BiMnPa2O8 [I-4] was studied in r2SCAN shifted to the HSE06 gap, where its refractive index extrapolated to infinite wavelength equals 2.38, its electronic contribution to the dielectric constant equals 5.64, its refractive index at 589 nm equals 2.57, its birefringence in the long-wavelength limit equals 0.086, its optical anisotropy Δn (589 nm) equals 0.142 and its photon energy hν at the 1 per micron onset of direct absorption equals 1.99 eV.
KDy2Cl7 [P2_1/c, No. 14] was studied in r2SCAN+rVV10 shifted to the HSE06 gap, where its refractive index extrapolated to infinite wavelength equals 1.77, its electronic contribution to the dielectric constant equals 3.13, its refractive index at 589 nm equals 1.80, its birefringence in the long-wavelength limit equals 0.030, its optical anisotropy Δn (589 nm) equals 0.033 and its V-number equals 42.
Within r2SCAN shifted to the HSE06 gap, Ba2PaOsO8 [P-1, No. 2] is found to have a refractive index extrapolated to infinite wavelength of 2.12, an electronic contribution to the dielectric constant of 4.51, a refractive index at 589 nm of 3.56, a birefringence in the long-wavelength limit of 0.384, an optical anisotropy Δn (589 nm) of 3.347 and a photon energy hν at the 1 per micron onset of direct absorption of 1.96 eV.
Within r2SCAN shifted to the HSE06 gap, CsNF6 [R-3m] is found to have a refractive index extrapolated to infinite wavelength of 1.52, an electronic contribution to the dielectric constant of 2.32, a refractive index at 589 nm of 1.54, a birefringence in the long-wavelength limit of 0.007, an optical anisotropy Δn (589 nm) of 0.009 and a V-number of 52.
C6H9ClN2O2 [C2/c, No. 15] was studied in r2SCAN+rVV10 shifted to the HSE06 gap, where its refractive index extrapolated to infinite wavelength equals 1.70, its electronic contribution to the dielectric constant equals 2.90, its refractive index at 589 nm equals 1.73, its birefringence in the long-wavelength limit equals 0.212, its optical anisotropy Δn (589 nm) equals 0.230 and its V-number equals 44.
Within r2SCAN+U shifted to the HSE06 gap, CoNb2O6 [Pbcn] is found to have a refractive index extrapolated to infinite wavelength of 2.28, an electronic contribution to the dielectric constant of 5.22, a refractive index at 589 nm of 2.37, a birefringence in the long-wavelength limit of 0.100, an optical anisotropy Δn (589 nm) of 0.110 and a V-number of 21.
Within r2SCAN+U+rVV10 shifted to the HSE06 gap, RbKCo2Br8 [P1, No. 1] is found to have a refractive index extrapolated to infinite wavelength of 1.96, an electronic contribution to the dielectric constant of 3.84, a refractive index at 589 nm of 2.38, a birefringence in the long-wavelength limit of 0.027, an optical anisotropy Δn (589 nm) of 0.125 and a photon energy hν at the 1 per micron onset of direct absorption of 2.16 eV.
Ca2H3Cl [P-3m1, No. 164] was studied in r2SCAN shifted to the HSE06 gap, where its refractive index extrapolated to infinite wavelength equals 2.03, its electronic contribution to the dielectric constant equals 4.11, its refractive index at 589 nm equals 2.14, its birefringence in the long-wavelength limit equals 0.118, its optical anisotropy Δn (589 nm) equals 0.180 and its photon energy hν at the 1 per micron onset of direct absorption equals 2.89 eV.
Within r2SCAN shifted to the HSE06 gap+SOC, KPbBr3 [Cmcm, No. 63] is found to have a refractive index extrapolated to infinite wavelength of 2.06, an electronic contribution to the dielectric constant of 4.24, a refractive index at 589 nm of 2.18, a birefringence in the long-wavelength limit of 0.033, an optical anisotropy Δn (589 nm) of 0.066 and a V-number of 10.
C13H16N2O6S [P1, No. 1] was studied in r2SCAN+rVV10 shifted to the HSE06 gap, where its refractive index extrapolated to infinite wavelength equals 1.71, its electronic contribution to the dielectric constant equals 2.91, its refractive index at 589 nm equals 1.74, its birefringence in the long-wavelength limit equals 0.213, its optical anisotropy Δn (589 nm) equals 0.244 and its V-number equals 26.
Within r2SCAN+rVV10 shifted to the HSE06 gap, AsTeAt [P3m1] is found to have a refractive index extrapolated to infinite wavelength of 4.39, an electronic contribution to the dielectric constant of 19.2, a refractive index at 589 nm of 5.22, a birefringence in the long-wavelength limit of 0.522, an optical anisotropy Δn (589 nm) of 0.306 and a photon energy hν at the 1 per micron onset of direct absorption of 1.32 eV.
Within r2SCAN shifted to the HSE06 gap, GdCuOTe [P4/nmm, No. 129] is found to have a refractive index extrapolated to infinite wavelength of 2.73, an electronic contribution to the dielectric constant of 7.45, a refractive index at 589 nm of 2.95, a birefringence in the long-wavelength limit of 0.028, an optical anisotropy Δn (589 nm) of 0.048 and a photon energy hν at the 1 per micron onset of direct absorption of 2.61 eV.
Within r2SCAN+U shifted to the HSE06 gap, Tl2MnVF6 [Fm-3m, No. 225] is found to have a refractive index extrapolated to infinite wavelength of 1.80, an electronic contribution to the dielectric constant of 3.24, a refractive index at 589 nm of 1.84, a photon energy hν at the 1 per micron onset of direct absorption of 3.52 eV, a theoretical blueshift of the absorption onset from the bandgap of 1.29 eV and a photon energy hν at the 10 per micron onset of direct absorption of 5.64 eV.
Rb2CuAuO4 [Amm2, No. 38] was studied in r2SCAN shifted to the HSE06 gap, where its refractive index extrapolated to infinite wavelength equals 1.86, its electronic contribution to the dielectric constant equals 3.45, its refractive index at 589 nm equals 1.93, its birefringence in the long-wavelength limit equals 0.505, its optical anisotropy Δn (589 nm) equals 0.593 and its photon energy hν at the 1 per micron onset of direct absorption equals 3.08 eV.
Within r2SCAN shifted to the HSE06 gap, CuMg(SO4)2 [P2_1/c, No. 14] is found to have a refractive index extrapolated to infinite wavelength of 1.66, an electronic contribution to the dielectric constant of 2.75, a refractive index at 589 nm of 1.68, a birefringence in the long-wavelength limit of 0.078, an optical anisotropy Δn (589 nm) of 0.096 and a V-number of 35.
C10H14CuN2O6Se [P-1, No. 2] was studied in r2SCAN+rVV10 shifted to the HSE06 gap, where its refractive index extrapolated to infinite wavelength equals 1.78, its electronic contribution to the dielectric constant equals 3.17, its refractive index at 589 nm equals 1.83, its birefringence in the long-wavelength limit equals 0.381, its optical anisotropy Δn (589 nm) equals 0.431 and its V-number equals 23.